First-principles data

We ran r2SCAN meta-GGA on a Zn-for-Al substitution in aluminum nitride (lowest-energy structure taken separately for each charge) (remark: not checked against measurements) and found that its lowest principal value of the elastic dipole (positive if it expands the crystal) (charge +1, Fermi level at the valence band top) is -0.1 eV, its middle principal value of the elastic dipole (positive if it expands the crystal) (charge +1, Fermi level at the valence band top) is 5.7 eV and its highest principal value of the elastic dipole (positive if it expands the crystal) (charge +1, Fermi level at the valence band top) is 8.2 eV.

When a Se-for-O substitution in monoclinic hafnium oxide (No. 14) (3-coordinate O site, mean O–Hf bond length 2.08 Å, spin-only moments 0 μB (charge +4) and 1 μB (charge +3), charge +4 in a higher-lying local minimum) is calculated with HISS (remark: it has rearranged away from the named sites; one charge is never the lowest (negative U); such values missed their lab check), the relaxation energy (charge +4, from the geometry of charge +3) is 2.16 eV, the Huang Rhys factor (charge +4, from the geometry of charge +3) is 42, the effective phonon energy (charge +4, along the +4/+3 configuration coordinate) is 49 meV, the relaxation energy (charge +3, from the geometry of charge +4) is 2.02 eV, the Huang Rhys factor (charge +3, from the geometry of charge +4) is 77 and the effective phonon energy (charge +3, along the +4/+3 configuration coordinate) is 24 meV.

We ran optB88-vdW//rev-vdW-DF2 on H loss from cyclic CH2CH2CH2CH2CH2CH2* to cyclic CH2CH2CH2CH2CH2CH* and adsorbed H on Al-terminated Al3Ti(110) (remark: not checked against measurements) and found that its reaction energy (each species adsorbed separately) is 0.56 eV.

We ran r²SCAN-D4//ωB97X-D3(BJ) on gaseous CH2CN (name: cyanomethyl radical) (remark: not checked against measurements) and found that its vertical ionization energy is 10.46 eV, its vertical electron affinity is 1.34 eV and its anion vertical detachment energy is 1.46 eV.

When the (111) fcc Rh/(001) C49 ZrSi2 heterojunction (stacking from bottom to top, 17:4 coincidence cell, strain ≤ 2.2%, close-packed rows rotated by 11° from one crystal to the next) is calculated with PBEsol + Landauer transport (remark: the same calculation in r2SCAN missed its lab check on sharp joins of pure metals; an idealized interface; may not be converged), the specific resistance is 3.39 fΩ m², the mean electron reflection probability (incident from the lower Rh) is 90.7 %, the mean electron reflection probability (incident from the upper ZrSi2) is 46.1 % and the Landauer conductance per area is 0.2020 ×10¹⁵ S/m².

We ran r²SCAN+rVV10 on polar orthorhombic HfO2 (space group 29) with cation-site Mg at 3.12% and compensating O vacancies on 1.56% of the O sublattice (no applied stress, Hf31MgO63 quasirandom supercell (one configuration), homogeneous reversal via polar-spacer layer interchange) and found that its mean travel of the anions relative to the cations is 0.550 Å and its effective charge of an anion over its travel is -1.95 e.

When a F-for-O substitution neighboring a Sn-for-Si substitution in α-quartz silica (charge 0, spin 1/2, about C1 symmetry, nucleus: F with 1 Si at 1.58 Å, part of the defect, 2.9 Å from the atom with the most spin) is calculated with r²SCAN on HSE06 geometries, the net spin on the atom (in its Voronoi cell) is 0.000 electrons.

We ran vdW-DF2 on CF2 adsorbed on Mo(110), with half a layer of O in threefold hollows (2×1) (coverage 0.89 per nm², intact) and found that its shortest bond from adsorbate C to surface Mo is 2.15 Å.

When the reaction SiH2F2* → SiH2F* + F* on Ir(211) is calculated with r²SCAN+rVV10//rev-vdW-DF2 (remark: not checked against measurements; a pose with a barely broken bond is lower), the reaction energy (each species adsorbed separately) is -0.29 eV.

We ran rev-vdW-DF2 on the reaction RhO(cod)* → RhO* + cod* on Rh(211) (cod: 1,5-cyclooctadiene) and found that its Rh-C distance in the transition state (breaking bond) is 2.65 Å, its magnitude of the transition state's imaginary frequency (rigid slab) is 54 cm-1, its net Bader charge on the adsorbate in the transition state is -0.44 e and its zero-point correction to the forward barrier is -0.04 eV.

When interstitial C in 4H-SiC (P63mc) (4H polytype, charge -2, on the C site with 4 Si at 1.89 Å, atom: Si with 5 C at 1.84 to 1.97 Å, 2.0 Å from the defect) is calculated with r²SCAN ΔSCF (remark: such values missed their lab check; the frozen core may make Si's shifts 10 to 20% too large), the core-level Si 2p binding-energy shift (relative to the same site in the perfect crystal) is -1.11 eV, the core-level Si 2p binding-energy shift (relative to the mean over Si's sites in the perfect crystal) is -1.09 eV, the initial-state part of the Si 2p shift (relative to the same site in the perfect crystal) is -1.00 eV and the final-state (screening) part of the Si 2p shift (relative to the same site in the perfect crystal) is -0.11 eV.

We ran r2SCAN meta-GGA on a-Ga2O3:O_i (site where the 0 charge state forms a peroxide anion, each O coordinated to two Ga, at 1.93 and 1.96 Å for one O and 2.03 and 2.12 Å for the other) (remark: a learned potential made the glass; not checked against measurements, and a related check on crystals missed; a single hole may be bound too weakly; one site in one model; a lower form of another sort isn't counted) and found that its effective correlation energy U is -0.68 eV.

When the aqueous-phase ligand exchange [Ag(H2O)5]⁺ + CN⁻ → [Ag(CN)(H2O)2] + 3 H2O (ligand, in any protonation state: cyanide) is calculated with DLPNO-CCSD(T)/CBS//B3LYP-D4 plus ωB97M-V/SMD solvation with no outer waters (remark: the same calculation in ωB97M-V/SMD missed its lab check; the method's mean absolute error on like measurements is 9.5 log units; a structure keeps a stray imaginary mode), the log10 of the binding constant at 25 °C is 21.6.

We ran rev-vdW-DF2 on RuB (P-6m2) (remark: not checked against measurements) and found that its harmonic free energy of formation at 200 °C is -0.330 eV/atom, its harmonic free energy of formation at 300 °C is -0.330 eV/atom and its harmonic free energy of formation at 400 °C is -0.330 eV/atom.

We ran r²SCAN+rVV10//rev-vdW-DF2 on the reaction Ru(PhEt)* → Ru(cyclo[C(CHCH3)CHCHCHCHCH])* + H* on Ru(0001) (PhEt: ethylbenzene) (remark: the same calculation in rev-vdW-DF2 missed its lab check) and found that its activation barrier from the adsorbed reactant is 0.77 eV.

When the (0001) I3 (T2) stacking fault in titanium (No. 194) is calculated with r2SCAN meta-GGA (remark: not checked against measurements), the fault energy is 383 mJ/m² and the fault energy before relaxation is 395 mJ/m².